Relaxed structures from a DFT study of Si on In's site near the interface of amorphous HfO2 on amorphous In3GaZn2O8

They can include metastable forms and reference structures, such as a clean host or a free molecule. Learned potentials proposed many of the starting structures, and made any amorphous part.

A periodic cell (Ga10Hf40In29O160SiZn20, net moment 1 μB), relaxed in r2SCAN:
260
Lattice="11 0 0 0 11 0 0 0 26.6804" pbc="T T T"
In 1.74 9.056 0.226
O 4.142 5.68 0.339
Si 9.513 1.355 0.352
O 4.525 0.092 0.562
O 3.551 8.234 0.726
O 1.154 1.916 0.828
Ga 0.57 3.712 0.831
O 10.478 5.277 0.903
O 0.52 7.546 1.019
Zn 4.887 1.881 1.189
O 6.96 5.248 1.394
Zn 6.928 7.306 1.38
O 7.482 9.816 1.381
O 8.867 7.334 1.546
In 9.645 9.417 1.716
O 9.447 0.706 1.868
In 4.91 9.523 1.911
O 0.78 10.011 1.879
In 3.777 6.514 2.14
Zn 7.344 0.521 2.275
In 8.838 5.242 2.336
Ga 0.692 6.216 2.309
In 1.82 0.826 2.374
O 6.506 2.288 2.429
O 1.399 4.397 2.424
Zn 5.869 4.079 2.46
O 3.549 2.08 2.645
O 5.471 7.61 2.762
O 9.371 3.331 2.959
O 3.146 10.241 3.103
O 2.109 7.037 3.225
O 4.548 4.985 3.483
O 5.862 10.688 3.475
Zn 3.041 3.685 3.572
O 10.478 6.027 3.697
In 1.563 8.973 3.733
O 10.208 9.199 3.825
Zn 4.313 0.731 3.91
Zn 7.883 2.539 3.89
O 0.71 1.526 4.11
In 0.036 3.795 4.16
O 7.862 5.662 4.243
In 10.117 0.223 4.529
O 8.134 0.694 4.705
In 5.803 6.573 4.7
In 9.222 7.465 4.674
O 7.261 8.097 4.985
O 1.92 3.792 5.177
In 6.683 9.986 5.303
O 3.592 1.432 5.487
O 7.115 3.101 5.614
O 3.91 6.925 5.743
O 9.82 3.824 5.803
O 1.873 9.027 5.791
Ga 8.083 4.707 5.884
In 1.638 1.64 6.197
O 4.771 9.779 6.346
In 2.692 5.33 6.404
O 6.285 5.441 6.383
O 10.889 0.236 6.48
O 9.908 8.094 6.537
Ga 3.45 8.478 6.622
Ga 4.283 0.483 6.924
In 7.71 1.492 6.861
Zn 5.523 3.581 6.914
Zn 0.373 9.299 6.966
O 7.572 10.443 7.139
O 5.646 1.599 7.416
O 8.736 5.477 7.494
O 1.014 5.686 7.509
O 3.842 4.183 7.615
In 10.56 4.142 7.774
O 2.723 0.472 7.855
Ga 9.131 7.233 7.926
O 0.872 2.45 7.992
O 9.092 2.36 8.097
Zn 6.545 6.039 8.181
O 3.032 8.153 8.438
In 10.418 0.683 8.555
O 7.523 7.704 8.728
O 6.391 4.053 8.825
O 0.566 9.819 8.861
Zn 1.407 6.797 9.045
In 7.079 9.82 9.083
O 10.368 7.099 9.289
Zn 5.469 1.387 9.436
Zn 2.149 2.116 9.409
In 2.679 10.02 9.453
In 4.407 4.481 9.645
O 4.957 10.459 9.557
O 9.128 10.089 9.716
O 7.317 1.145 9.754
In 8.05 3.337 9.79
O 10.034 4.308 9.841
O 5.384 6.419 9.759
O 4.033 2.476 9.942
O 2.71 5.711 10.209
Ga 10.532 8.855 10.274
O 10.481 1.29 10.522
In 3.806 7.424 10.639
O 1.283 7.972 10.742
O 2.316 0.575 10.751
Ga 9.777 5.981 10.805
In 7.011 7.147 11.037
O 6.616 9.168 11.127
O 1.67 3.067 11.205
O 7.988 5.324 11.183
In 8.624 0.585 11.284
O 9.149 7.731 11.354
O 3.507 9.219 11.54
Ga 5.129 10.192 11.555
In 10.633 3.104 11.664
O 8.517 2.728 11.794
Zn 0.787 0.417 11.867
In 3.568 1.987 11.982
O 4.067 4.136 12.085
In 2.057 4.907 12.083
O 10.825 9.732 12.083
O 5.429 0.937 12.245
O 10.876 5.315 12.179
O 5.259 6.865 12.459
In 1.354 8.361 12.801
Zn 8.074 4.284 12.905
O 8.073 10.71 13.047
In 9.131 8.823 13.144
O 10.782 1.507 13.157
Ga 4.997 5.204 13.222
O 2.261 6.514 13.445
O 2.58 1.002 13.567
O 5.173 9.88 13.649
O 6.401 4.18 13.766
O 1.19 3.913 13.929
O 10.68 7.589 13.943
O 7.667 7.685 14.02
Zn 5.809 8.064 13.955
Hf 6.35 0.426 14.208
O 9.253 4.649 14.389
Hf 0.06 5.664 14.387
Zn 3.363 10.384 14.352
Zn 9.757 0.71 14.696
Hf 1.15 2.051 14.68
O 2.242 8.788 14.706
O 4.319 5.33 14.971
O 5.191 1.948 15.055
O 8.057 0.411 15.408
Hf 3.107 6.975 15.386
O 0.455 10.937 15.378
Zn 8.284 6.723 15.527
O 10.398 2.413 15.669
Hf 5.809 3.909 15.726
O 4.872 7.991 15.665
O 1.51 5.84 15.946
O 2.449 2.391 16.202
O 5.815 10.762 16.157
O 7.476 2.808 16.335
O 10.01 5.989 16.259
O 3.085 10.738 16.308
Hf 9.245 3.895 16.383
O 6.952 5.451 16.359
Hf 1.338 9.742 16.659
Hf 4.314 1.231 16.813
O 7.621 7.945 17.03
Hf 5.79 8.937 17.194
Hf 7.761 0.922 17.316
O 4.657 3.415 17.317
O 2.497 7.833 17.319
O 10.79 8.297 17.383
O 0.093 4.087 17.585
O 9.457 10.669 17.649
Hf 0.619 6.429 17.691
Hf 1.965 3.303 17.891
O 8.604 4.627 18.184
O 5.888 1.266 18.276
O 9.195 2.046 18.265
Hf 7.058 5.996 18.333
Hf 9.012 8.797 18.317
O 5.288 7.363 18.412
O 4.487 9.875 18.537
O 7.205 10.035 18.533
O 1.258 10.665 18.477
O 3.317 1.883 18.663
O 2.167 5.127 18.75
O 0.843 2.13 19.123
Hf 10.446 0.532 19.233
Hf 3.575 8.124 19.333
Hf 5.188 2.981 19.401
Hf 10.019 3.63 19.412
O 5.973 4.787 19.363
O 10.653 5.811 19.498
O 8.344 7.152 19.467
O 1.439 7.657 19.712
O 9.973 9.452 19.999
Hf 5.883 10.718 20.045
Hf 2.445 0.668 20.093
O 6.777 2.317 20.429
Hf 1.497 5.713 20.639
O 4.444 1.011 20.727
O 9.771 1.893 20.704
O 8.631 4.446 20.671
O 3.59 6.576 20.662
O 2.687 9.674 20.698
O 5.085 9.046 20.919
O 0.596 0.144 21.008
O 4.248 3.636 21.12
O 0.378 3.97 21.102
Hf 9.286 6.259 21.106
Hf 0.701 9.025 21.146
O 7.299 10.608 21.438
O 2.204 1.921 21.743
Hf 7.45 3.375 21.906
O 0.086 6.909 21.872
Hf 0.192 2.098 22.15
O 8.004 7.485 22.071
Hf 4.371 5.447 22.189
O 6.379 5.063 22.405
O 2.245 5.518 22.513
Hf 4.052 2.128 22.635
Hf 3.907 9.057 22.578
Hf 8.21 9.403 22.619
O 10.229 9.297 22.748
O 1.959 8.48 22.792
O 8.85 5.234 23.036
O 4.06 0.016 23.117
O 6.105 2.185 23.118
O 8.851 2.471 23.166
O 4.862 7.256 23.2
O 4.026 4.004 23.63
O 0.534 0.639 23.685
Hf 7.23 6.439 23.779
Hf 1.296 6.76 23.78
O 0.219 3.094 24.003
O 7.289 8.497 24.246
O 8.614 10.738 24.213
Hf 7.465 1.564 24.469
Hf 9.552 4.16 24.573
Hf 10.648 10.102 24.578
O 3.164 1.877 24.717
O 3.918 9.071 24.757
O 10.903 5.762 24.862
O 6.096 0.08 25.034
O 2.824 6.3 24.968
O 5.768 5.773 25.077
Hf 4.008 0.021 25.222
O 7.725 3.442 25.189
O 0.548 8.288 25.164
Hf 1.19 1.782 25.383
O 8.438 6.078 25.452
Hf 3.615 4.27 25.577
Hf 4.51 7.302 25.588
O 1.988 10.767 25.745
Hf 7.373 9.757 25.947
O 10.531 0.493 26.087
O 1.766 3.796 26.057
O 9.361 9.036 26.177
Zn 6.593 4.477 26.332
Hf 10.06 6.998 26.301
O 8.02 1.006 26.45
O 5.037 3.192 26.51
O 9.979 2.887 26.588
O 6.07 8.292 26.594

A periodic cell (Ga10Hf40In29O160SiZn20, charge +1), relaxed in r2SCAN:
260
Lattice="11 0 0 0 11 0 0 0 26.6804" pbc="T T T"
In 1.691 9.072 0.163
O 4.122 5.644 0.345
Si 9.745 1.331 0.476
O 4.77 0.122 0.623
O 3.486 8.235 0.738
Ga 0.415 3.768 0.841
O 10.252 5.195 0.822
O 0.596 7.377 0.921
O 0.353 1.915 1.159
Zn 4.846 1.95 1.203
O 6.914 5.295 1.412
Zn 6.897 7.331 1.391
O 7.397 9.78 1.363
O 8.855 7.355 1.557
In 9.518 9.413 1.725
O 0.667 9.902 1.842
In 4.902 9.506 1.914
Zn 7.256 0.618 1.978
O 9.362 0.593 1.995
In 1.751 0.76 2.132
In 3.717 6.523 2.126
O 6.425 2.342 2.446
O 1.289 4.424 2.412
In 8.775 5.248 2.376
Ga 0.669 6.238 2.353
O 3.376 2.077 2.512
Zn 5.818 4.144 2.469
O 5.416 7.596 2.776
O 9.27 3.303 2.953
O 3.058 10.257 2.994
O 2.073 7.053 3.26
O 5.802 10.754 3.438
Zn 2.967 3.654 3.545
O 4.452 4.972 3.473
O 10.41 6.051 3.68
In 1.486 8.998 3.668
Zn 4.188 0.721 3.834
O 10.143 9.222 3.838
Zn 7.77 2.507 3.913
O 0.706 1.477 4.051
In 10.982 3.72 4.121
O 7.816 5.684 4.268
In 10.039 0.283 4.413
In 5.766 6.618 4.715
In 9.173 7.488 4.687
O 8.085 0.735 4.793
O 7.225 8.159 4.911
O 1.863 3.787 5.144
In 6.635 10.047 5.243
O 3.531 1.437 5.433
O 7.074 3.132 5.654
O 3.845 6.945 5.671
O 1.795 9.117 5.69
O 9.8 3.827 5.776
Ga 8.059 4.719 5.904
In 1.576 1.577 6.149
O 4.705 9.8 6.243
O 10.804 0.246 6.407
In 2.654 5.337 6.36
O 6.267 5.511 6.403
O 9.874 8.071 6.545
Ga 3.364 8.519 6.512
Ga 4.231 0.489 6.877
In 7.666 1.485 6.901
Zn 5.504 3.611 6.92
Zn 0.322 9.319 6.924
O 7.47 10.43 7.127
O 5.584 1.609 7.384
O 8.748 5.446 7.505
O 1.01 5.679 7.509
O 3.827 4.236 7.593
In 10.571 4.133 7.748
O 2.696 0.435 7.844
Ga 9.134 7.192 7.946
O 0.862 2.418 7.959
O 9.081 2.376 8.081
Zn 6.434 6.088 8.216
O 2.897 8.173 8.263
In 10.402 0.693 8.516
O 7.515 7.669 8.742
O 6.351 4.104 8.825
O 0.514 9.846 8.81
Zn 1.483 6.845 9.014
In 7.038 9.786 9.062
O 10.396 7.102 9.293
Zn 5.425 1.367 9.398
Zn 2.17 2.024 9.353
In 2.663 9.897 9.472
In 4.35 4.513 9.635
O 4.952 10.438 9.562
O 7.286 1.192 9.693
O 9.084 10.086 9.689
In 8.028 3.378 9.762
O 10.043 4.306 9.824
O 4.016 2.488 9.918
O 5.31 6.466 9.852
Ga 10.522 8.877 10.239
O 2.669 5.731 10.254
O 10.458 1.262 10.499
O 2.33 0.518 10.727
O 1.332 8.109 10.689
Ga 9.798 5.979 10.794
In 7.032 7.152 11.016
In 3.801 7.27 11.108
O 6.65 9.18 11.142
In 8.565 0.587 11.228
O 1.676 3.02 11.209
O 8.007 5.322 11.172
O 9.165 7.729 11.349
Ga 5.151 10.189 11.549
In 10.624 3.082 11.599
O 3.547 9.219 11.604
Zn 0.782 0.432 11.827
O 8.511 2.724 11.757
In 3.578 1.96 11.954
O 4.082 4.136 12.082
In 2.05 4.854 12.115
O 10.817 9.751 12.08
O 5.444 0.925 12.246
O 10.886 5.3 12.178
O 5.419 6.83 12.565
In 1.37 8.411 12.784
Zn 8.058 4.256 12.881
O 8.089 10.748 13.029
O 10.837 1.538 13.149
In 9.154 8.848 13.125
O 2.607 6.652 13.201
Ga 5.021 5.156 13.257
O 2.629 1.022 13.595
O 5.217 9.885 13.7
O 6.412 4.114 13.789
O 10.737 7.558 13.879
O 1.237 3.973 13.964
Zn 5.883 8.088 14.045
O 7.74 7.751 14.09
Hf 6.386 0.423 14.224
O 9.211 4.633 14.389
Hf 10.985 5.638 14.371
Zn 3.399 10.399 14.387
Zn 9.794 0.734 14.665
Hf 1.188 2.069 14.684
O 2.248 8.806 14.711
O 4.339 5.318 14.996
O 5.203 1.933 15.082
Hf 3.168 7.009 15.338
O 8.117 0.361 15.403
O 0.525 10.994 15.398
Zn 8.28 6.729 15.566
O 10.417 2.433 15.654
O 4.902 8.016 15.726
Hf 5.829 3.889 15.753
O 1.499 5.955 15.832
O 2.473 2.366 16.238
O 5.873 10.773 16.219
O 7.496 2.77 16.335
O 9.999 5.963 16.258
Hf 9.238 3.878 16.393
O 6.987 5.419 16.374
O 3.166 10.687 16.383
Hf 1.353 9.755 16.672
Hf 4.364 1.228 16.84
O 7.632 7.923 17.073
Hf 7.825 0.883 17.309
O 2.543 7.817 17.321
O 10.836 8.265 17.334
Hf 5.843 8.957 17.298
O 4.681 3.408 17.359
O 0.135 4.092 17.573
Hf 0.62 6.374 17.646
O 9.559 10.659 17.65
Hf 1.995 3.264 17.93
O 8.634 4.61 18.198
O 5.952 1.281 18.314
O 9.21 2.018 18.311
Hf 9.081 8.79 18.308
Hf 7.081 5.982 18.353
O 5.298 7.295 18.405
O 7.282 10.054 18.511
O 1.37 10.601 18.527
O 3.367 1.85 18.705
O 2.188 5.148 18.712
O 4.641 9.773 18.809
O 0.859 2.079 19.094
Hf 3.509 8.037 19.207
Hf 10.488 0.493 19.301
Hf 5.2 2.978 19.441
Hf 10.052 3.615 19.421
O 6.057 4.739 19.421
O 10.665 5.811 19.502
O 8.352 7.154 19.477
O 1.45 7.662 19.735
O 10.128 9.381 19.918
Hf 2.577 0.561 20.116
Hf 6.187 10.97 20.155
O 6.772 2.223 20.516
Hf 1.508 5.713 20.623
O 3.653 6.588 20.62
O 9.874 1.903 20.743
O 8.672 4.419 20.697
O 4.514 1.017 20.802
O 2.928 9.566 20.78
O 0.711 0.079 21.038
O 7.939 10.799 21.048
O 4.251 3.665 21.138
O 0.479 3.951 21.052
Hf 9.276 6.277 21.126
Hf 0.717 8.989 21.197
O 2.271 1.888 21.713
O 5.789 9.563 21.704
O 0.09 6.909 21.88
Hf 7.461 3.398 21.959
Hf 0.312 2.105 22.134
O 7.966 7.507 22.072
Hf 4.361 5.484 22.199
O 6.363 5.085 22.427
O 2.255 5.576 22.503
Hf 7.875 9.475 22.486
Hf 4.065 2.168 22.688
Hf 3.973 9.187 22.676
O 10.034 9.28 22.666
O 1.944 8.539 22.857
O 8.84 5.259 23.02
O 3.991 0.12 23.25
O 6.123 2.217 23.186
O 8.831 2.524 23.243
O 4.713 7.309 23.25
O 4.004 4.047 23.654
O 0.514 0.585 23.77
Hf 7.231 6.468 23.793
Hf 1.299 6.806 23.772
O 0.322 3.151 23.906
O 8.441 10.758 24.164
O 7.107 8.504 24.258
Hf 10.39 10.055 24.472
Hf 7.473 1.659 24.613
Hf 9.58 4.173 24.564
O 3.083 1.953 24.732
O 10.902 5.802 24.857
O 3.802 9.186 24.867
O 2.752 6.262 25.025
O 6.076 0.194 25.107
O 5.737 5.835 25.069
O 7.726 3.558 25.244
O 0.504 8.395 25.162
Hf 4.007 0.158 25.346
Hf 1.035 1.767 25.39
O 8.421 6.133 25.425
Hf 3.546 4.222 25.596
Hf 4.439 7.314 25.577
Hf 7.262 9.726 25.924
O 10.576 0.301 26.145
O 9.232 8.995 26.117
O 10.081 2.763 26.171
O 1.778 3.584 26.293
Zn 6.533 4.559 26.336
Hf 10.018 7.008 26.3
O 2.176 0.131 26.378
O 5.037 3.174 26.445
O 8.153 1.077 26.579
O 5.977 8.276 26.629

A periodic cell (Ga10Hf40In29O160SiZn20, charge +1), relaxed in r2SCAN:
260
Lattice="11 0 0 0 11 0 0 0 26.6804" pbc="T T T"
In 1.776 9.047 0.188
O 4.168 5.651 0.343
Si 9.81 1.332 0.511
O 4.851 0.093 0.605
O 10.231 5.134 0.746
Ga 0.471 3.78 0.833
O 3.566 8.224 0.768
O 0.662 7.32 0.934
Zn 4.896 1.924 1.186
O 0.352 1.952 1.24
O 6.96 5.286 1.403
Zn 6.943 7.319 1.368
O 7.431 9.754 1.374
O 8.906 7.335 1.565
In 9.568 9.392 1.744
O 0.724 9.874 1.846
In 4.957 9.506 1.939
Zn 7.309 0.604 1.986
O 9.409 0.559 2.021
In 1.804 0.751 2.088
In 3.779 6.513 2.137
O 6.463 2.326 2.442
O 1.331 4.442 2.401
In 8.826 5.234 2.369
Ga 0.755 6.255 2.413
O 3.421 2.072 2.494
Zn 5.866 4.13 2.455
O 5.482 7.588 2.771
O 9.3 3.288 2.955
O 3.11 10.264 2.99
O 2.153 7.074 3.296
O 5.847 10.757 3.45
Zn 3.018 3.637 3.546
O 4.502 4.958 3.468
O 10.454 6.039 3.68
In 1.543 9.019 3.69
Zn 4.23 0.731 3.834
O 10.194 9.208 3.848
Zn 7.8 2.497 3.916
O 0.757 1.459 4.059
In 0.023 3.684 4.113
O 7.863 5.679 4.263
In 10.077 0.278 4.41
In 5.814 6.613 4.716
In 9.215 7.475 4.692
O 8.123 0.727 4.796
O 7.268 8.154 4.915
O 1.903 3.792 5.127
In 6.676 10.04 5.253
O 3.571 1.44 5.434
O 7.106 3.124 5.651
O 3.893 6.942 5.68
O 1.84 9.119 5.708
O 9.838 3.813 5.767
Ga 8.099 4.707 5.897
In 1.611 1.555 6.153
O 4.745 9.796 6.247
O 10.831 0.234 6.41
In 2.685 5.336 6.355
O 6.306 5.5 6.397
O 9.908 8.063 6.548
Ga 3.408 8.511 6.527
Ga 4.268 0.485 6.878
In 7.699 1.481 6.9
Zn 5.535 3.605 6.919
Zn 0.352 9.311 6.929
O 7.51 10.426 7.133
O 5.619 1.605 7.386
O 8.784 5.44 7.493
O 1.037 5.674 7.499
O 3.857 4.233 7.586
In 10.598 4.126 7.745
O 2.725 0.424 7.832
Ga 9.156 7.186 7.944
O 0.889 2.411 7.951
O 9.108 2.373 8.081
Zn 6.451 6.083 8.209
O 2.928 8.165 8.273
In 10.423 0.684 8.518
O 7.535 7.664 8.735
O 6.374 4.099 8.823
O 0.54 9.838 8.814
Zn 1.498 6.836 9.01
In 7.065 9.785 9.066
O 10.416 7.095 9.291
Zn 5.453 1.37 9.403
Zn 2.182 2.027 9.355
In 2.687 9.898 9.469
In 4.369 4.508 9.632
O 4.98 10.438 9.552
O 7.313 1.183 9.698
O 9.108 10.081 9.69
In 8.049 3.37 9.761
O 10.06 4.302 9.82
O 5.322 6.465 9.835
O 4.033 2.484 9.909
O 2.682 5.718 10.246
Ga 10.541 8.87 10.239
O 10.479 1.26 10.496
O 2.342 0.519 10.715
O 1.349 8.091 10.69
Ga 9.809 5.973 10.793
In 7.041 7.143 11.007
In 3.803 7.269 11.084
O 6.671 9.175 11.145
In 8.594 0.582 11.238
O 1.686 3.02 11.199
O 8.017 5.315 11.169
O 9.176 7.722 11.343
Ga 5.17 10.188 11.54
In 10.637 3.078 11.603
O 3.567 9.219 11.582
Zn 0.804 0.424 11.834
O 8.523 2.721 11.757
In 3.585 1.961 11.946
O 4.088 4.13 12.076
In 2.056 4.85 12.114
O 10.829 9.741 12.073
O 5.453 0.929 12.236
O 10.89 5.293 12.18
O 5.416 6.819 12.542
In 1.364 8.386 12.783
Zn 8.056 4.249 12.882
O 8.112 10.748 13.042
O 10.826 1.527 13.139
In 9.159 8.839 13.121
O 2.603 6.638 13.201
Ga 5.017 5.154 13.257
O 2.606 1.01 13.56
O 5.219 9.887 13.686
O 6.408 4.111 13.79
O 10.733 7.544 13.883
O 1.228 3.956 13.956
Zn 5.887 8.088 13.997
O 7.74 7.739 14.078
Hf 6.376 0.439 14.219
Zn 3.388 10.392 14.345
O 9.202 4.628 14.397
Hf 10.981 5.623 14.378
Zn 9.772 0.723 14.657
Hf 1.175 2.054 14.678
O 2.247 8.793 14.694
O 4.324 5.311 14.991
O 5.19 1.932 15.082
Hf 3.151 7.003 15.345
O 8.088 0.406 15.409
O 0.483 10.959 15.383
O 10.412 2.429 15.642
Zn 8.281 6.713 15.556
O 4.905 7.992 15.678
Hf 5.811 3.891 15.756
O 1.494 5.935 15.838
O 2.457 2.37 16.223
O 5.864 10.778 16.202
O 10 5.962 16.262
O 3.12 10.719 16.313
O 7.475 2.788 16.361
Hf 9.239 3.869 16.402
O 6.954 5.439 16.373
Hf 1.358 9.749 16.66
Hf 4.343 1.214 16.848
O 7.631 7.929 17.053
Hf 5.814 8.939 17.219
Hf 7.778 0.897 17.323
O 4.66 3.396 17.345
O 2.534 7.824 17.317
O 10.813 8.282 17.37
O 0.126 4.086 17.577
Hf 0.643 6.409 17.653
O 9.481 10.664 17.66
Hf 1.999 3.286 17.91
O 8.617 4.622 18.198
O 5.923 1.266 18.331
O 9.224 2.046 18.261
Hf 7.071 5.998 18.344
Hf 9.041 8.79 18.317
O 5.304 7.37 18.433
O 7.225 10.019 18.537
O 1.284 10.649 18.494
O 4.5 9.872 18.571
O 3.347 1.868 18.693
O 2.184 5.146 18.718
O 0.873 2.116 19.136
Hf 10.468 0.532 19.246
Hf 3.576 8.111 19.323
Hf 5.216 2.991 19.443
Hf 10.035 3.631 19.414
O 5.969 4.803 19.365
O 10.675 5.816 19.496
O 8.359 7.156 19.479
O 1.458 7.669 19.718
O 10.002 9.453 19.99
Hf 2.48 0.654 20.11
Hf 5.899 10.715 20.056
O 6.792 2.389 20.507
Hf 1.517 5.722 20.622
O 9.805 1.907 20.718
O 8.666 4.446 20.688
O 3.605 6.564 20.653
O 2.717 9.665 20.728
O 4.478 1.006 20.77
O 0.62 0.143 21.032
O 5.126 9.074 21.005
O 4.244 3.65 21.149
O 0.441 3.955 21.074
Hf 9.298 6.269 21.108
Hf 0.705 9.023 21.147
O 7.377 10.66 21.372
O 2.256 1.885 21.771
O 0.101 6.918 21.87
Hf 7.493 3.417 21.988
Hf 0.263 2.122 22.128
O 8.012 7.5 22.079
Hf 4.366 5.458 22.205
O 6.374 5.107 22.417
O 2.249 5.545 22.517
Hf 3.885 9.123 22.605
Hf 8.157 9.425 22.599
Hf 4.106 2.131 22.677
O 10.174 9.293 22.733
O 1.93 8.529 22.819
O 8.848 5.229 23.034
O 4.155 0.033 23.205
O 6.17 2.237 23.223
O 8.918 2.491 23.246
O 4.703 7.315 23.279
O 4.023 4.018 23.656
O 0.573 0.58 23.795
Hf 7.258 6.459 23.789
Hf 1.323 6.787 23.769
O 0.382 3.155 23.911
O 7.187 8.542 24.208
O 8.579 10.752 24.245
Hf 7.544 1.645 24.612
Hf 9.638 4.153 24.575
Hf 10.515 10.061 24.579
O 3.143 1.875 24.687
O 10.927 5.8 24.844
O 3.744 9.163 24.907
O 2.774 6.244 25.031
O 6.154 0.174 25.104
O 5.755 5.811 25.05
O 0.584 8.376 25.199
Hf 4.078 0.108 25.328
O 7.788 3.541 25.254
Hf 1.106 1.766 25.375
O 8.442 6.171 25.421
Hf 3.607 4.231 25.6
Hf 4.462 7.308 25.573
Hf 7.331 9.726 25.944
O 10.158 2.715 26.139
O 10.675 0.287 26.217
O 9.303 8.983 26.155
O 1.854 3.554 26.304
Zn 6.586 4.555 26.325
Hf 10.062 6.979 26.324
O 2.25 0.147 26.427
O 5.085 3.173 26.449
O 8.22 1.071 26.607
O 6.055 8.245 26.564
